cubic Na₂ZnHgH₆ (space group Fm3̄m, #225) by r²SCAN => V/N 11.0 Å³ per atom
ilmenite-type zinc metagermanate (space group R3̄, #148) by GGA-PBE => V/N 10.3 Å³ per atom